Computed values

[r²SCAN+rVV10] melt-quenched amorphous TiGeZrOx (Ti:Ge:Zr = 62:27:11) (remark: a learned potential made the glass): average Born effective charge of Ge = 4.17 e, average Born effective charge of O = -2.42 e, average Born effective charge of Ti = 5.04 e, average Born effective charge of Zr = 5.42 e
[r²SCAN+rVV10] melt-quenched amorphous Si-Mg-O-N (cation ratio Si:Mg = 95:5, N/(N+O) = 0.13) (remark: a learned potential made the glass; the cells have voids): average Born effective charge of Mg = 2.04 e, average Born effective charge of N = -1.97 e, average Born effective charge of O = -1.67 e, average Born effective charge of Si = 3.20 e
[r²SCAN+rVV10] melt-quenched amorphous In-Ga-O (cation ratio In:Ga = 66:34) (remark: a learned potential made the glass): average Born effective charge of Ga = 2.94 e, average Born effective charge of In = 3.26 e, average Born effective charge of O = -2.10 e
[r²SCAN+rVV10] melt-quenched amorphous Ge–Te (14 at.% Ge and 86 at.% Te) (remark: a learned potential made the glass): average Born effective charge of Ge = 2.05 e, average Born effective charge of Te = -0.33 e
[r²SCAN+rVV10] melt-quenched amorphous Ge–As–Te–Se (34 at.% Ge, 10 at.% As, 26 at.% Te and 30 at.% Se) (remark: a learned potential made the glass): average Born effective charge of As = 0.56 e, average Born effective charge of Ge = 2.12 e, average Born effective charge of Se = -1.70 e, average Born effective charge of Te = -1.01 e
[r²SCAN+rVV10] melt-quenched amorphous Ta0.5La0.25Nb0.25Ox (remark: a learned potential made the glass): average Born effective charge of La = 4.51 e, average Born effective charge of Nb = 5.77 e, average Born effective charge of O = -2.43 e, average Born effective charge of Ta = 5.86 e
[r²SCAN+rVV10] melt-quenched amorphous Si-Al-O-N (cation ratio Si:Al = 83:17, N/(N+O) = 0.05) (remark: a learned potential made the glass): average Born effective charge of Al = 2.71 e, average Born effective charge of N = -1.96 e, average Born effective charge of O = -1.66 e, average Born effective charge of Si = 3.21 e
[r²SCAN+rVV10] melt-quenched amorphous indium gallium zinc oxide (In0.56Ga0.24Zn0.2O1.4) (remark: a learned potential made the glass): average Born effective charge of Ga = 2.96 e, average Born effective charge of In = 3.21 e, average Born effective charge of O = -2.09 e, average Born effective charge of Zn = 2.12 e
[r²SCAN+rVV10] melt-quenched amorphous B0.6Si0.4Ox (remark: a learned potential made the glass): average Born effective charge of B = 2.22 e, average Born effective charge of O = -1.55 e, average Born effective charge of Si = 3.25 e
[r²SCAN+rVV10] melt-quenched amorphous Hf-La-O-N (cation ratio Hf:La = 54:46, N/(N+O) = 0.33) (remark: a learned potential made the glass): average Born effective charge of Hf = 4.44 e, average Born effective charge of La = 4.19 e, average Born effective charge of N = -3.18 e, average Born effective charge of O = -2.69 e
[r²SCAN+rVV10] amorphous Sn59Zn41 oxide (remark: a learned potential made the glass): average Born effective charge of O = -2.07 e, average Born effective charge of Sn = 4.03 e, average Born effective charge of Zn = 2.23 e
[r²SCAN+rVV10] amorphous Si61La39 oxynitride with 20% N (remark: a learned potential made the glass): average Born effective charge of La = 4.02 e, average Born effective charge of N = -2.38 e, average Born effective charge of O = -2.07 e, average Born effective charge of Si = 3.17 e
[r²SCAN+rVV10] melt-quenched amorphous HfSiZrOx (Hf:Si:Zr = 46:36:18) (remark: a learned potential made the glass): average Born effective charge of Hf = 4.79 e, average Born effective charge of O = -2.18 e, average Born effective charge of Si = 3.53 e, average Born effective charge of Zr = 4.82 e
[r²SCAN+rVV10] amorphous Si88Zr12 oxynitride with 83% N (remark: a learned potential made the glass): average Born effective charge of N = -2.51 e, average Born effective charge of O = -2.16 e, average Born effective charge of Si = 3.30 e, average Born effective charge of Zr = 4.58 e
[r²SCAN+rVV10] amorphous Ge46In6Se48 (remark: a learned potential made the glass): average Born effective charge of Ge = 1.78 e, average Born effective charge of In = 3.08 e, average Born effective charge of Se = -2.09 e
[r²SCAN+rVV10] melt-quenched amorphous Ge–Se (12 at.% Ge and 88 at.% Se) (remark: a learned potential made the glass): average Born effective charge of Ge = 2.31 e, average Born effective charge of Se = -0.32 e
[r²SCAN+rVV10] melt-quenched amorphous Si-Zr-O-N (cation ratio Si:Zr = 75:25, N/(N+O) = 0.56) (remark: a learned potential made the glass): average Born effective charge of N = -2.51 e, average Born effective charge of O = -2.13 e, average Born effective charge of Si = 3.36 e, average Born effective charge of Zr = 4.50 e
[r²SCAN+rVV10] melt-quenched amorphous HfLaSiOx (Hf:La:Si = 76:19:5) (remark: a learned potential made the glass): average Born effective charge of Hf = 4.92 e, average Born effective charge of La = 4.29 e, average Born effective charge of O = -2.47 e, average Born effective charge of Si = 3.48 e
[r²SCAN+rVV10] melt-quenched amorphous Ge–Sb–Se–S (30 at.% Ge, 21 at.% Sb, 26 at.% Se and 23 at.% S) (remark: a learned potential made the glass): average Born effective charge of Ge = 2.13 e, average Born effective charge of S = -2.18 e, average Born effective charge of Sb = 1.72 e, average Born effective charge of Se = -1.96 e
[r²SCAN+rVV10] melt-quenched amorphous Ta0.52Ba0.19Ti0.17Zr0.12Ox (remark: a learned potential made the glass): average Born effective charge of Ba = 2.91 e, average Born effective charge of O = -2.41 e, average Born effective charge of Ta = 5.79 e, average Born effective charge of Ti = 4.70 e, average Born effective charge of Zr = 5.25 e
[r²SCAN+rVV10] melt-quenched amorphous HfScOx (Hf:Sc = 82:18) (remark: a learned potential made the glass): average Born effective charge of Hf = 4.97 e, average Born effective charge of O = -2.50 e, average Born effective charge of Sc = 3.87 e
[r²SCAN+rVV10] melt-quenched amorphous SiH (atomic ratio Si:H = 58:42, density 1.776 g/cm³) (remark: a learned potential made the glass): average Born effective charge of H = -0.54 e, average Born effective charge of Si = 0.39 e
[r²SCAN+rVV10] amorphous Ga51Si30W19 oxide (remark: a learned potential made the glass): average Born effective charge of Ga = 2.95 e, average Born effective charge of O = -1.75 e, average Born effective charge of Si = 3.36 e, average Born effective charge of W = 4.73 e
[r²SCAN+rVV10] amorphous Ta56Sc44 oxide (remark: a learned potential made the glass): average Born effective charge of O = -2.46 e, average Born effective charge of Sc = 4.00 e, average Born effective charge of Ta = 5.91 e